First-principles data

Task: estimate the r²SCAN result for PuPd6Au [P4/mmm].
Answer: cell volume per atom 16 A^3/atom

Q: What does r2SCAN+rVV10 give for CsLiTcI6 [P312]?
A: The effective mass of electrons is 5.20 mₑ.

Q: What does r2SCAN shifted to the HSE06 gap give for YbCN2 [Pnma]?
A: The calculated offset of the absorption onset above the band gap is 0.14 eV, the direct optical absorption onset E_onset at 10 μm⁻¹ is 2.68 eV, the α_dir(589 nm) is 0.00 per μm and the ideal PCE at 0.5 μm absorber thickness (direct transitions only) is 10.6 %.

Task: estimate the r²SCAN result for barium aluminum tantalate (Ba2AlTaO6) [R-3m].
Answer: compression modulus 142 GPa

Q: What does r²SCAN give for IrAl4Ge [I41/amd]?
A: The resistivity × MFP, worst axis is 17.5 ×10⁻¹⁶ Ω m².

Task: estimate the r²SCAN result for Heusler Ni2CuSn.
Answer: plasma frequency ω_p 6.85 eV, r.m.s. Fermi speed 6.76 ×10⁵ m/s and resistivity–mean free path product (ρλ) 7.12 ×10⁻¹⁶ Ω m²

Task: estimate the r²SCAN result for Hf6In2N [Fm-3m].
Answer: rigidity modulus 45.7 GPa, Young modulus 123 GPa, negative ratio of transverse to axial strain 0.35, ρ_calc 12.5 g/cm^3, bulk modulus −V(∂P/∂V) 135 GPa and universal elastic anisotropy (A_U) 1.8

Task: estimate the r2SCAN+rVV10 result for Rb3CuSe2 [R-3c].
Answer: cell volume per atom 37 A^3/atom